Calculated properties

CrNi3Mo4B4 [Aem2] by HISS (remark: doubtful: it includes the strain energy of another functional's geometry) → alloy formation enthalpy from the P4/nbm parent compounds CrMoB and NiMoB 4.820 meV/atom